DFT results

compound & space group & system & method & remark & result \\
\hline
monoclinic zirconium oxide & - & nitrogen interstitial (N_i), spin-polarized, total moment 0 μB at charge state +1 and 1 μB at charge state 0, not the lowest-energy structure but a metastable one at charge state +1 & DD-r2SCAN + one-dimensional multiphonon theory with HSE06 coupling & a lower electronic state was found; one charge is never the lowest (negative U); one vibration describes it poorly; from an extrapolated curve; other routes probably dominate; such values missed their lab check badly, and real capture can be far faster & direct multiphonon capture cross-section at 300 K (electron capture at charge +1) 6.1e-19 cm² \\
4H-carborundum & - & zinc-for-silicon substitution (Zn_Si), at a hexagonal (h) Si lattice site, total spin moment 1 μB in the -1 charge state and 0 μB in the -2 charge state & r2SCAN + one-dimensional multiphonon theory with HSE06 coupling & from an extrapolated curve; other routes probably dominate; such values missed their lab check badly, and real capture can be far faster & direct multiphonon capture cross-section at 300 K (hole capture at charge -2) 1.1e-16 cm² \\
monoclinic hafnium dioxide & P21/c & aluminum-vacancy pair (Al_Hf–V_O), at the O site with 4 Hf neighbors (average distance 2.20 Å), spin moment 0 μB in the -1 charge state and 1 μB in the -2 charge state & r2SCAN + one-dimensional multiphonon theory with HSE06 coupling & the pair isn't bound at some charges; one charge would lose its carrier to a band; such values missed their lab check badly, and real capture can be far faster & direct multiphonon capture cross-section at 300 K (electron capture at charge -1) 3.7e-21 cm² \\
wurtzite GaN & P63mc & F on N's site next to Sc on Ga's site, net spin 0 μB at charge +2 and 1 μB at charge +1 & HISS + one-dimensional multiphonon theory with HSE06 coupling & one charge is never the lowest (negative U); one vibration describes it poorly; from an extrapolated curve; such values missed their lab check badly, and real capture can be far faster & direct multiphonon capture cross-section at 300 K (electron capture at charge +2) 1.5e-13 cm² \\